DFT results

- bare TiN(100) slab, reaction ethanedithiol → C2H5S2* + H* (by S-H scission, with the H going to the surface's N; ethanedithiol = 1,2-ethanedithiol), 1.16 nm² periodic slab model: rev-vdW-DF2//r2SCAN+rVV10 (remark: r2SCAN+rVV10 missed its lab check on barriers; its electronic state is in doubt) E_TS − E_IS, with the adsorbed state as initial state (IS) 0.19 eV
- gaseous RuCpCl, name: chloro(cyclopentadienyl)ruthenium: binary-encounter-Bethe (BEB) theory on Hartree-Fock orbitals with an ωB97M-V threshold (remark: not checked against measurements; Hartree-Fock's electronic state may differ from DFT's) total electron-impact ionization cross section at 50 eV 17.7 Å², total electron-impact ionization cross section at 70 eV 18.7 Å², total electron-impact ionization cross section at 100 eV 18.3 Å², total electron-impact ionization cross section at 200 eV 14.7 Å², total electron-impact ionization cross section at 500 eV 8.69 Å², total electron-impact ionization cross section at 1000 eV 5.28 Å²
- diamond cubic Si (space group Fd-3m), Pt_{Si}–O_{i} pair, charge +1, spin 1/2, about Cs symmetry, nucleus: Si with 4 Si at 2.35 to 2.37 Å, 6.03 Å from the atom with the most spin, mean of 2 alike: PBEsol on HSE06 geometries (remark: probably depends on the cell's size; the isotropic part lacks core polarization) isotropic part of the ²⁹Si hyperfine tensor -7.28 MHz, ²⁹Si dipolar hyperfine coupling T (A∥ = a_iso + 2T) -2.50 MHz
- amorphous InGaZnO4 of low density (4.75 g/cm³), O atom (neighbours Ga at 1.82 Å (which has 3 O), Zn at 1.96 Å (4 O), In at 2.06 Å (4 O); 2.75 Å from the defect) at an O vacancy holding one H (charge 0; as H on metal; the missing O was bonded to 2 In and 1 Ga; nearest metals Ga at 1.8 Å, In at 2.2 Å, In at 2.4 Å, Ga at 3.3 Å and Zn at 3.3 Å): HSE06 on r2SCAN geometries (remark: not checked against measurements; a learned potential made the glass; it may ionize in a larger cell; this form is never the stable one in HSE06) isotropic component of the ¹⁷O hyperfine tensor -71.1 MHz, principal ¹⁷O HFCC (smallest in magnitude) -64.8 MHz, ¹⁷O HFC tensor principal value of intermediate magnitude -65.0 MHz, ¹⁷O hyperfine principal value (largest in magnitude) -83.5 MHz